{"formula": "α-cristobalite SiO2(101) with a single-silanol density of 4.9 nm⁻²", "case": "band of the antisymmetric N-C stretch of CH3 bonded to N (mixed with the rock of CH3 bonded to N; 3 modes per cell) at the reacting site after the step O-H* + Mo(NMe2)4 → O-Mo(NMe2)3* + HNMe2, in-plane cell area of 1.6 nm²", "xc": "r2SCAN+rVV10", "remark": "the product may have lower forms", "mean bond distance of the stretching bonds [Å]": 1.458, "Cartesian force constant of the bonded pair projected onto the bond axis [eV/Å²]": 18.4, "proportion of the band due to the named motion [%]": 67}